formula	method	result
Ca2Pt3O8 (0001) grown on ZnO (10-10)	r²SCAN+rVV10	work of separation 1.44 J/m²; shortest distance across 2.17 Å; interface dipole -2.52 eV
InGaSb2 (100) [zincblende (110)] on InF3 (01-12)	r²SCAN+rVV10 with HSE06 band edges	valence offset (film less substrate) 5.54 eV; conduction offset (film less substrate) -0.785 eV